First-principles data

B2PSb (I-42d) | r²SCAN | elastic Debye temperature 674.9 K
Cu2ZnCl4 (I-42m) | GGA-PBEsol | elastic Debye temperature 201.1 K
LuScSe₂ (R-3m, No. 166) | GGA-PBEsol | elastic Debye temperature 273.0 K
ZrVW₂ (P4/mmm, No. 123) | GGA-PBEsol | elastic Debye temperature 221.7 K
Be4CdZn3S8 (P3m1) | GGA-PBEsol | elastic Debye temperature 427.1 K
ZrSbSe (Immm) | GGA-PBEsol | elastic Debye temperature 318.2 K
Ta₅Pt (Cmmm, No. 65) | GGA-PBEsol | elastic Debye temperature 273.0 K
Sc2Ir (I4/mmm) | GGA-PBEsol | elastic Debye temperature 291.4 K
TaNiCu2 (P4mm) | HSE | elastic Debye temperature 270.9 K
Fr₂Na₃Cl₅ (C2/m, No. 12) | GGA-PBEsol | elastic Debye temperature 162.0 K
CsBr (P63/mmc), started as P63/mmc | PET-OMAD-S (machine-learned potential) | elastic Debye temperature 101.4 K [experimental value: CsBr (Pm-3m): Debye temperature 144 K (calorimetric, approximate high-temperature limit)]
BaMgAsH (P4/nmm, No. 129) | HSE | elastic Debye temperature 288.2 K
Ca₂PtO₄ (Pbam, No. 55) | GGA-PBEsol | elastic Debye temperature 434.0 K
PtNiGeSi (Pmc2₁, No. 26) | GGA-PBEsol | elastic Debye temperature 379.7 K
Ba₂Sr₂As₂O (I4/mmm, No. 139) | GGA-PBEsol | elastic Debye temperature 261.4 K
Ga4N3P (Cm) | PET-OMAD-S (machine-learned potential) | elastic Debye temperature 489.9 K
Mo2IrNi (I4/mmm) | GGA-PBEsol | elastic Debye temperature 435.0 K
MgZr₂Sn (P4/mmm, No. 123) | GGA-PBEsol | elastic Debye temperature 327.4 K
YIrH₆ (R-3m, No. 166) | vdW-DF2 | elastic Debye temperature 375.4 K
PtPd₂Cu (P4/mmm, No. 123) | HSE | elastic Debye temperature 275.3 K
Zr₆PtBi₂ (P-62m, No. 189) | GGA-PBEsol | elastic Debye temperature 293.5 K
SrZn₂Y (Fm-3m, No. 225) | GGA-PBEsol | elastic Debye temperature 259.8 K
TiRuNiAl (P4mm) | GGA-PBEsol | elastic Debye temperature 508.8 K
SiCO₂Cl (C2/m, No. 12) | GGA-PBEsol | elastic Debye temperature 110.6 K
Mg2ScSn (P4/mmm) | GGA-PBEsol | elastic Debye temperature 390.2 K
WS (tungsten monosulfide) (P-6m2, No. 187) | GGA-PBEsol | elastic Debye temperature 336.4 K
Ti2ZnSn (P4/mmm) | HSE | elastic Debye temperature 425.9 K
TaW₃Mo₄ (Pmmm, No. 47) | GGA-PBEsol | elastic Debye temperature 401.7 K
Zn₃PI₃ (Pm, No. 6) | GGA-PBEsol | elastic Debye temperature 190.9 K
Ir₃In (I4/mmm, No. 139) | GGA-PBEsol | elastic Debye temperature 347.7 K
cotunnite (PbCl2) (Pnma), at 2 GPa | GGA-PBEsol | elastic Debye temperature 170.6 K [experimental value: PbCl2 (orthorhombic, Pnma) at ambient pressure: Debye temperature 148.7 K (single crystal, 298 K, from elastic constants, isotropic Hill average from single-crystal elastic constants, Brillouin scattering)]
Sn₃C₃Si₂ (P3m1, No. 156) | GGA-PBEsol | elastic Debye temperature 388.3 K